Simulation summary

We ran hybrid DFT (HSE06) on C on O's site with added H near the interface of amorphous SiO2 on amorphous InGaZnO4 (model 2) (3.7 Å into the amorphous InGaZnO4 from interface 1) (remark: one site in one model; includes a wider rearrangement of the stack; an unsure charge correction; the passivant doesn't stay bonded at the defect; its depth differs with its charge; not checked against measurements) and found that its binding energy of H relative to interstitial H at 5.0 Å into the amorphous InGaZnO4, positive for bound, EF at the a-InGaZnO4 VBM is -0.52 eV, its binding energy (positive if bound) relative to interstitial H 5.0 Å into the amorphous InGaZnO4, Fermi level at mid-gap of amorphous InGaZnO4 is -0.52 eV and its H dissociation energy to interstitial H 5.0 Å into a-InGaZnO4, EF at the CBM of a-InGaZnO4 is -0.52 eV.